DFT results

Compound; Case; Method; Remark; Result
non-crystalline In–Ga–Zn oxide with [In]:[Ga]:[Zn] = 2:3:1; "Ga atom (bonded to 4 O; 2.50 Å from the defect) at interstitial H (charge -1; as a hydroxyl; nearest metals Ga at 2.5 Å, In at 2.5 Å, Ga at 2.6 Å, Ga at 3.0 Å and Ga at 3.0 Å)"; LAK on r2SCAN geometries; "such values missed their lab check; a learned potential made the glass; it may ionize in a larger cell; metals trap two of the electrons, and in HSE06 such forms are almost never as stable as charge +1"; ⁷¹Ga C_Q 22.0 MHz
a-InGaZnO4 obtained at a quenching rate of 3 K ps⁻¹; "Ga atom (bonded to 5 O; 3.47 Å from the defect) at interstitial H (charge +1; as a hydroxyl; nearest metals Ga at 2.5 Å, Zn at 2.7 Å, Zn at 2.7 Å, In at 2.8 Å and Zn at 2.8 Å)"; LAK on r2SCAN geometries; "such values missed their lab check; a learned potential made the glass"; ⁷¹Ga C_Q 4.6 MHz
amorphous In-Ga-Zn oxide (In:Ga:Zn = 1:3:2); "Ga atom (bonded to 4 O; 3.21 Å from the defect) at interstitial H (charge +1; as a hydroxyl; nearest metals Ga at 2.4 Å, Zn at 2.5 Å, Ga at 2.9 Å, In at 3.0 Å and In at 3.0 Å)"; LAK on r2SCAN geometries; "such values missed their lab check; a learned potential made the glass"; ⁷¹Ga C_Q 9.8 MHz
non-crystalline In–Ga–Zn oxide with [In]:[Ga]:[Zn] = 1:1:2; "Ga atom (bonded to 4 O; 3.75 Å from the defect) at interstitial H (charge -1; as H on metal; nearest metals Zn at 1.7 Å, In at 1.9 Å, Zn at 3.2 Å, Ga at 3.3 Å and Ga at 3.3 Å)"; r2SCAN meta-GGA; "such values missed their lab check; a learned potential made the glass; usually not the lowest form at this charge"; "⁷¹Ga C_Q 13.2 MHz; asymmetry parameter η of the electric field gradient tensor 0.87"
non-crystalline In–Ga–Zn oxide with [In]:[Ga]:[Zn] = 2:1:3; Ga atom (bonded to 5 O at 1.88 to 2.07 Å), defect-free, quenched sample 2; HSE06 on r2SCAN geometries; "such values missed their lab check; a learned potential made the glass"; ⁷¹Ga C_Q 7.7 MHz
amorphous In-Ga-Zn oxide (In:Ga:Zn = 4:2:3); Ga atom (bonded to 4 O at 1.84 to 1.91 Å), defect-free, quenched sample 2; r2SCAN meta-GGA; "such values missed their lab check; a learned potential made the glass"; "⁷¹Ga C_Q 18.4 MHz; asymmetry parameter η of the electric field gradient tensor 0.53"
a-GaZnO (Ga:Zn = 2:1); "Ga atom (bonded to 4 O and 1 H; to 4 O without the defect; 1.87 Å from the defect) at an O vacancy holding two H (charge 0; as two H on metals; the missing O was bonded to 3 Ga; nearest metals Ga at 1.6 Å, Ga at 2.2 Å, Ga at 3.1 Å, Zn at 3.2 Å and Ga at 3.3 Å)"; LAK on r2SCAN geometries; "such values missed their lab check; a learned potential made the glass; the sign means little, as η is near 1"; ⁷¹Ga C_Q -26.6 MHz
a-InGaO (In:Ga = 1:1); "Ga atom (neighbours O at 1.82, 1.85 and 1.86 Å; H at 1.60 Å; nearest metal Ga at 3.05 Å; 1.6 Å from the defect) at interstitial H (charge -1; as H on metal; nearest metals Ga at 1.6 Å, In at 1.9 Å, Ga at 2.7 Å, In at 2.9 Å and Ga at 3.0 Å)"; r2SCAN meta-GGA; "such values missed their lab check; a learned potential made the glass; usually not the lowest form at this charge"; "⁷¹Ga C_Q 16.4 MHz; asymmetry parameter η of the electric field gradient tensor 0.20"
non-crystalline In–Ga–Zn oxide with [In]:[Ga]:[Zn] = 3:1:1; "Ga atom (with a share of the trapped electrons; neighbours O at 1.91, 1.93, 2.06 and 2.23 Å; nearest metal In at 2.68 Å; 1.56 Å from the defect) at an O vacancy (charge 0; the missing O was bonded to 1 In and 2 Ga; nearest metals Ga at 1.6 Å, In at 1.7 Å, Ga at 2.4 Å, Zn at 2.6 Å and In at 3.4 Å)"; HSE06 on r2SCAN geometries; "such values missed their lab check; a learned potential made the glass"; "⁷¹Ga C_Q 19.0 MHz; asymmetry parameter η of the electric field gradient tensor 0.13"
non-crystalline In–Ga–Zn oxide with [In]:[Ga]:[Zn] = 3:2:1; "Ga atom (bonded to 5 O and 1 H; to 6 O without the defect; 1.98 Å from the defect) at an O vacancy holding one H (charge -1; as H on metal; the missing O was bonded to 3 In and 1 Ga; nearest metals Ga at 2.0 Å, In at 2.3 Å, In at 2.3 Å, In at 2.8 Å and Zn at 3.5 Å)"; LAK on r2SCAN geometries; "such values missed their lab check; a learned potential made the glass; it may ionize in a larger cell; metals trap two of the electrons, and in HSE06 such forms are almost never as stable as charge +1; includes a lasting rearrangement of the glass; the sign means little, as η is near 1"; ⁷¹Ga C_Q -11.9 MHz
non-crystalline In–Ga–Zn oxide with [In]:[Ga]:[Zn] = 4:1:1; "Ga atom (bonded to 5 O; 3.67 Å from the defect) at interstitial H (charge +1; as a hydroxyl; nearest metals Ga at 2.5 Å, In at 2.5 Å, In at 2.5 Å, Zn at 2.7 Å and In at 3.3 Å)"; LAK on r2SCAN geometries; "such values missed their lab check; a learned potential made the glass"; ⁷¹Ga C_Q -13.9 MHz
amorphous In-Ga oxide (In:Ga = 2:1); "Ga atom (bonded to 5 O; 3.89 Å from the defect) at an O vacancy holding one H (charge +1; as H on metal; the missing O was bonded to 2 In and 1 Ga; nearest metals In at 2.0 Å, In at 2.1 Å, Ga at 2.8 Å, In at 3.1 Å and Ga at 3.2 Å)"; r2SCAN meta-GGA; "such values missed their lab check; a learned potential made the glass; includes a lasting rearrangement of the glass"; "⁷¹Ga C_Q 12.4 MHz; asymmetry parameter η of the electric field gradient tensor 0.59"